{"formula": "gas-phase reaction Ga(OMe)3 + HF → GaF(OMe)2 + MeOH", "xc": "CCSD(T)//PBE0-D3(BJ)", "remark": "not checked against measurements", "reaction enthalpy ΔHr at T = 298 K [kJ/mol]": -21.2}
{"formula": "the gas-phase reaction ScMe3 + NH3 → ScMe2(NH2) + CH4", "xc": "CCSD(T)//PBE0-D3(BJ)", "remark": "not checked against measurements", "reaction enthalpy ΔHr at T = 298 K [kJ/mol]": -131.2}